First-principles data

[r2SCAN+rVV10 with independent particles and HSE06's gap] Na₄Te₃ [R3̄m, No. 166]: electronic permittivity by independent particles = 6.20, spread of the onset of absorption between polarisations = 0.37 eV, limiting solar efficiency of a film 500 nm thick = 18.7 %, absorption coefficient at 589 nm = 2.16 per μm
[r2SCAN+rVV10] LuTaCN [P4/nmm, No. 129]: computed band gap = 0.00 eV